According to r²SCAN, Sr5Ca2 (C2/m) has a lattice constant a of 13.32 Å, a lattice constant b of 5.932 Å and a lattice constant c of 9.416 Å.
According to r²SCAN, Pt2MnZr (I4/mmm, No. 139) has a lattice constant a of 4.110 Å and a lattice constant c of 7.795 Å.
At the r²SCAN level, SnY5Te4 (I4/m, No. 87) shows a lattice constant a of 9.804 Å and a lattice constant c of 6.167 Å.
According to HSE, a Se_Mg center in magnesium metasilicate post-perovskite (x_Se = 16.7%) has a lattice constant a of 2.621 Å, a lattice constant b of 9.625 Å, a lattice constant c of 7.501 Å, a mean distance from the doped site to its 8 nearest neighbours of 2.492 Å and a change in volume per atom of 16.98 %.